Within PBEsol, Sr2Pd4AuGa3 (P-4m2) is found to have a formation energy of -0.7 eV/atom.
Within HSE06, Ta$_2$NbGa$_2$ (P4/mbm) (remark: doubtful: it includes the strain energy of another functional's geometry) is found to have a formation energy of -0.4 eV/atom.
LaPt$_2$Ge (Pnma) was studied in PET-OMAD-S (machine-learned potential), where its formation energy equals -1.0 eV/atom.
Within PBEsol, Sr$_3$Pd$_3$GaSn$_2$ (Amm2) is found to have a formation energy of -0.7 eV/atom.
Within vdW-DF-cx, Ga$_3$PAs$_2$ (C2) (remark: doubtful: it includes the strain energy of another functional's geometry) is found to have a formation energy of -0.3 eV/atom.
InBiTe$_2$ (R3m) was studied in SevenNet-0 (machine-learned potential), where its formation energy equals -0.3 eV/atom.
Within r2SCAN, FrNa$_2$P (Pmmn) is found to have a formation energy of -0.4 eV/atom.
Within MACE-MPA-0 (machine-learned potential), Hf$_2$Ni$_4$ZnIn (P-3m1) is found to have a formation energy of -0.4 eV/atom.
Within SevenNet-0 (machine-learned potential), Lu$_3$NbO$_7$ (Cmcm) is found to have a formation energy of -3.3 eV/atom.
NbCuSn (Pnma) was studied in r2SCAN+SOC (remark: doubtful: it includes the strain energy of another functional's geometry), where its formation energy equals -0.1 eV/atom.
Within r2SCAN+SOC, BaCuSeF (P4/nmm) (remark: doubtful: it includes the strain energy of another functional's geometry) is found to have a formation energy of -2.3 eV/atom.
Ba$_4$Mg$_4$Bi$_2$SbAsH$_4$ (Pm) was studied in WC, where its formation energy equals -0.8 eV/atom.
Within HSE06, Ta$_3$Mo$_2$Fe (P4/mmm) (remark: doubtful: it includes the strain energy of another functional's geometry) is found to have a formation energy of -0.1 eV/atom.
InPd$_4$Sb$_3$ (Imm2) was studied in N12, where its formation energy equals -0.5 eV/atom.
Ni6BSn2 (Fm-3m) was studied in r2SCAN, where its formation energy equals -0.2 eV/atom.
Ni$_6$Ga$_2$N (Fm-3m) was studied in PBEsol, where its formation energy equals -0.3 eV/atom.
Within r2SCAN, FePt$_4$Ni$_7$ (P-1) is found to have a formation energy of -0.1 eV/atom.
CoPd2 (I4/mmm) was studied in HSE06 (remark: doubtful: it includes the strain energy of another functional's geometry), where its formation energy equals -0.4 eV/atom.
Sr$_2$Ni$_2$SnGe$_3$ (Cm) was studied in HSE06 (remark: doubtful: it includes the strain energy of another functional's geometry), where its formation energy equals -0.5 eV/atom.
La$_3$GeN (P4/mbm) was studied in rev-vdW-DF2 (remark: doubtful: it includes the strain energy of another functional's geometry), where its formation energy equals -1.0 eV/atom.
Within r2SCAN+D3(BJ), a two-dimensional structure of ordered PtSe$_{1.4}$Te$_{0.6}$ (Cm) (1 layer) is found to have a formation energy of -0.3 eV/atom.
Within rev-vdW-DF2, ordered Ta$_{0.75}$Nb$_{0.25}$S$_2$ (Imm2) is found to have a formation energy of -1.2 eV/atom.
La5IrGa2 (Pbam) was studied in r2SCAN+SOC (remark: doubtful: it includes the strain energy of another functional's geometry), where its formation energy equals -0.6 eV/atom.
Y$_6$AsBi$_4$Sb (C2) was studied in r2SCAN, where its formation energy equals -1.3 eV/atom.
Within r2SCAN+rVV10, Y$_2$IrNi (Amm2) is found to have a formation energy of -0.6 eV/atom.
Within HSE06, GdCuOSe (P4/nmm) (remark: doubtful: it includes the strain energy of another functional's geometry) is found to have a formation energy of -2.1 eV/atom.
AgCd$_2$AlS$_4$ (Ama2) was studied in r2SCAN, where its formation energy equals -0.8 eV/atom.
La$_5$Ag$_4$Sn (P4/mmm) was studied in PBEsol, where its formation energy equals -0.3 eV/atom.
ordered Ta$_{0.75}$Nb$_{0.25}$Pt$_2$ (Immm) was studied in r2SCAN+SOC (remark: doubtful: it includes the strain energy of another functional's geometry), where its formation energy equals -0.8 eV/atom.
ordered Ga$_{0.6}$Al$_{0.4}$P (Imm2) was studied in PBEsol+D3(BJ), where its formation energy equals -0.4 eV/atom.
Within PET-OMat-S (machine-learned potential), Ba$_2$Sr$_6$Au (Fm-3m) is found to have a formation energy of -0.2 eV/atom.
ordered Hf$_{0.75}$Ti$_{0.25}$S$_2$ (R-3m) was studied in LDA (remark: doubtful: it includes the strain energy of another functional's geometry), where its formation energy equals -1.6 eV/atom.